Compound & Symmetry & System & Theory & Remark & Result \\
\hline
MnNb$_2$S$_6$ & - & neutral V$_{\mathrm{Nb}}$ center in a sheet, 27-atom host supercell & MS0 & not the ground state & density of states within about 0.4 eV of the Fermi energy 0.191 states/eV per atom; spin polarization around the Fermi energy 13.57 %; net spin magnetisation per cell 8.291 Bohr magnetons; largest single-site spin moment (m$_{max}$) 3.075 Bohr magnetons \\
tetragonal Pt$_2$AuCu$_5$ & I4/mmm, No. 139 & Zn$_{\mathrm{Cu}}$ center (next to 8 Cu and 4 Pt), substituted fraction x = 1/20 & vdW-DF2 & - & density of states within about 0.4 eV of the Fermi energy 0.344 states/eV per atom \\
triclinic Cu$_3$AgAl$_3$ & P1, No. 1 & - & rev-vdW-DF2 & - & density of states within about 0.4 eV of the Fermi energy 0.297 states/eV per atom \\
trigonal Y$_3$Pd$_2$Zn & P$\bar{3}$m1, No. 164 & neutral V$_{\mathrm{Y}}$ center (next to 4 Pd and 4 Zn), 36-atom host supercell & HSE06 & - & density of states within about 0.4 eV of the Fermi energy 0.576 states/eV per atom \\
orthorhombic CuTiGe & Pnma, No. 62 & - & HSE06 & - & density of states within about 0.4 eV of the Fermi energy 0.437 states/eV per atom \\
tetragonal Ir$_4$Ga$_3$Al & P4/mmm, No. 123 & neutral Al$_{\mathrm{Ga}}$ center (site 2 of 2), 32-atom host supercell & vdW-DF-cx & - & density of states within about 0.4 eV of the Fermi energy 0.312 states/eV per atom \\
tetragonal Sc$_2$Cu$_2$Bi & P4/mbm, No. 127 & - & r²SCAN+SOC & - & density of states within about 0.4 eV of the Fermi energy 0.502 states/eV per atom \\
V4Ga2BC & Pm & - & r²SCAN & - & density of states within about 0.4 eV of the Fermi energy 0.492 states/eV per atom; alloy formation enthalpy from the R3m parent compounds V$_2$GaC and V$_2$GaB -9.869 meV/atom \\
tetragonal La$_2$YRh$_4$Sb$_3$ & P$\bar{4}$m2, No. 115 & neutral Y$_{\mathrm{Rh}}$ center (site 2 of 3), 30-atom host supercell & PBEsol & - & density of states within about 0.4 eV of the Fermi energy 0.609 states/eV per atom \\
cubic MgPtTe & F$\bar{4}$3m, No. 216 & neutral Mg$_{\mathrm{Pt}}$ center, 24-atom host supercell & r²SCAN & - & density of states within about 0.4 eV of the Fermi energy 0.262 states/eV per atom \\
monoclinic ZrPtSi$_2$ & P2$_1$/m, No. 11 & - & vdW-DF2 & - & density of states within about 0.4 eV of the Fermi energy 0.258 states/eV per atom \\
orthorhombic Ca$_2$CoC$_2$N$_2$ & Ibam, No. 72 & Ga$_{\mathrm{Co}}$ center, substituted fraction x = 1/4 & PBEsol & - & density of states within about 0.4 eV of the Fermi energy 0.236 states/eV per atom \\
hexagonal BaCrS$_3$ & P6$_3$/mmc, No. 194 & Sb$_{\mathrm{Cr}}$ center, substituted fraction x = 1/6 & HSE06 & - & density of states within about 0.4 eV of the Fermi energy 0.113 states/eV per atom; spin polarization around the Fermi energy 69.35 %; net spin magnetisation per cell 11.01 Bohr magnetons; largest single-site spin moment (m$_{max}$) 2.725 Bohr magnetons \\
tetragonal CaLa$_4$Te$_5$ & I4/m, No. 87 & neutral N$_{\mathrm{i}}$ center, 30-atom host supercell & SOGGA & - & density of states within about 0.4 eV of the Fermi energy 0.524 states/eV per atom \\
cubic ZrRu$_2$Sn & Fm$\bar{3}$m, No. 225 & neutral Ru$_{\mathrm{Sn}}$ center, 32-atom host supercell & HSE06 & doubtful: the average over energy may be far from the value at the Fermi level itself, and can even change the other way & density of states within about 0.4 eV of the Fermi energy 0.041 states/eV per atom \\
Mg5In6Ga & Immm & Cd substituting for Mg (site 3 of 3), 6.67% Cd & PBEsol & - & density of states within about 0.4 eV of the Fermi energy 0.397 states/eV per atom \\